Computed values

cubic zinc(II) selenide (#216), slip by 1/2[1-10] on (111), shuffle-type slip, 10×10²⁰ h⁺/cm³ of free carriers by LDA on r2SCAN geometries (remark: not checked against measurements) → unstable SFE with both in-plane and out-of-plane relaxation 744 mJ/m²
aqueous oxidation of the Si-Si bond of Si(OSiH3)2(SiH3)-SiH3 (a cluster model of silicon under its native oxide) by peracetic acid, stepwise oxidation mechanism, 3 additional explicit waters, etchant concentration 1 mol/L by ωB97M-V/C-PCM//B3LYP-D4 (remark: this method missed its lab check) → Gibbs free energy of the reactant complex relative to the separated reactants at 25 °C 33.4 kJ/mol, relative Gibbs free energy of TS1 (Si-O bond forming and 3 H transfers, 25 °C, separated reactants set to zero) 81.4 kJ/mol, ΔG(INT) vs. separated reactants (adduct, 25 °C) 78.0 kJ/mol, Gibbs free energy change from the free reactants to the second transition state (Si–O bond forms as the Si–Si and O–O bonds break) at 25 °C 98.9 kJ/mol, free energy of the product complex with respect to the isolated reactants at 25 °C -520.9 kJ/mol
non-polar orthorhombic (Pbcn) HfO2 with Al on 3.12% of the cation sites and F on 1.56% of the anion sites, stress-free, one quasi-random Hf31AlO63F cell by r2SCAN+rVV10 → mean qB(Al) 2.61 e, mean qB(Hf) 2.74 e, mean qB(O) -1.38 e, mean qB(F) -0.85 e
wurtzite AlN with Sc on 8.33% of the cation sites, (0001) film at +2% biaxial strain, one quasi-random Al44Sc4N48 cell, single domain by r2SCAN+rVV10 (remark: not checked against measurements) → out-of-plane d33,f of a substrate-clamped film 8.12 pm/V
calcium-doped wurtzite ZnO (8.33% of cation sites), zero stress, one Zn44Ca4O48 special quasirandom structure (SQS), single-domain by HSE06 (remark: the same calculation in r2SCAN+rVV10 missed its lab check) → piezoelectric modulus d33 14.0 pm/V, piezoelectric modulus d31 -6.4 pm/V, piezoelectric modulus d15 -10.0 pm/V, piezoelectric strain coefficient d33,f of a laterally clamped film, along c 7.02 pm/V
hydrogen–arsenic neutral-atom pair in isolation, most stable electronic state found, E = 0 for the dissociated atoms by scalar-relativistic ωB97M-V (remark: not checked against measurements) → interaction potential at an internuclear distance of 1.2 Å -1.374 eV, interaction potential at an internuclear distance of 1.3 Å -2.308 eV
bare m-ZrO2(-111), reaction Hf(NMe2)3* → Hf(NMe2)2* + NMe2* (further dissociation; following Hf(NMe2)4 → Hf(NMe2)3* + NMe2*; the grafted Hf is bonded to three O of the surface), 1.33 nm² supercell by RPBE//r2SCAN+rVV10 (remark: not checked against measurements) → activation energy 1.95 eV, reverse barrier 0.25 eV
amorphous In-Ga-Zn oxide (In:Ga:Zn = 1:2:1), O atom (bonded to 1 Ga and 2 Zn; 2.99 Å from the defect) at interstitial H (charge -1; as a hydroxyl; nearest metals Ga at 2.5 Å, Ga at 2.6 Å, Ga at 2.9 Å, Ga at 3.0 Å and Zn at 3.2 Å) by HSE06 on r2SCAN geometries (remark: such values missed their lab check; a learned potential made the glass; metals trap two of the electrons, and in HSE06 such forms are almost never as stable as charge +1) → electric quadrupole coupling constant C_Q of the O-17 nucleus 5.75 MHz
ruthenium metal, (Ta_Ru–v_Ru) defect complex, ground-state configuration along the migration path by r2SCAN (remark: a rival form or path lies close; the same calculation in PBEsol missed its lab check) → lowest principal value of the force dipole tensor (positive when it dilates the crystal) -2.7 eV, intermediate principal elastic dipole component (sign convention: positive = expansive) -1.1 eV, largest eigenvalue of the defect force-dipole tensor (positive when the defect expands the lattice) 2.7 eV
lone Cu adatom on the In-alloyed W(110) surface, with In in 25% of top-layer sites by r2SCAN+rVV10 (remark: not checked against measurements; the added element's arrangement is assumed) → Ed (hopping, easiest direction) 0.811 eV
4H-silicon carbide, point defect S_C, C_h site, net magnetic moment 0 μB when the charge is +2 and 1 μB when it is +1 by HSE06 + one-dimensional multiphonon theory (remark: from an extrapolated curve; near or past the s-wave limit, so it only shows fast capture; such values missed their lab check badly, and real capture can be far faster) → direct MPE electron capture cross section at 300 K (initial charge +2) 5.3e-13 cm², direct MPE electron capture cross section at 150 K (initial charge +2) 1e-12 cm², direct MPE electron capture cross section at 450 K (initial charge +2) 3.8e-13 cm², Cn (300 K, direct multiphonon capture, defect charge q = +2 before capture) 1e-05 cm³/s, Ea of the electron capture cross section around 300 K, defect initially in charge state +2 -0.02 eV
Te on S's site in free-standing monolayer 1T-PtS2 by r2SCAN+rVV10 (remark: a lower bound, as the guest's own compounds aren't counted; not checked against measurements) → formation energy of the neutral defect (Pt-rich, Te from solid Te) -0.22 eV, formation energy of the neutral defect (S-rich, Te from solid Te) 0.33 eV
the gas-phase dissociative ionization e⁻ + ZrCl(OH)3 → Zr(OH)3 + Cl⁺ + 2 e⁻ by CCSD(T)//ωB97X-D3(BJ) (remark: not checked against measurements) → Eth (thermochemical, 0 K) 18.03 eV
a free-standing (010) film of 4 cation layers cut from polar orthorhombic (Pca21) HfO2, polar axis c, with 2 × (O replaced by 2 F) on each face per 26 Å² cell by r2SCAN+rVV10 (remark: not checked against measurements; it may have no barrier to the lower form; only metastable) → avg. bond length (cation layer no. 1 from the higher-vacuum-level surface) 2.079 Å, avg. bond length (cation layer no. 2 from the higher-vacuum-level surface) 2.129 Å, avg. bond length (cation layer no. 3 from the higher-vacuum-level surface) 2.129 Å, avg. bond length (cation layer no. 4 from the higher-vacuum-level surface) 2.097 Å
gas-phase reaction [GaF]2 → 2 GaF by a collision-limit estimate on r2SCAN-D4//PBE0-D3(BJ) (remark: not checked against measurements) → upper bound on log10(k∞/s⁻¹) at 200 °C 6.0, upper bound on log10(k∞/s⁻¹) at 300 °C 7.7, upper bound on log10(k∞/s⁻¹) at 400 °C 9.0
clean (110)-oriented NiAl surface, C atom (bonded to 3 H and N) of intact adsorbed MeNH2, adsorption density 1.08 nm⁻² by r2SCAN ΔSCF on r2SCAN+rVV10 geometries (remark: its lab check passed, but had no case like this) → C 1s BE (vs. EF, one-point calibration to experiment) 286.28 eV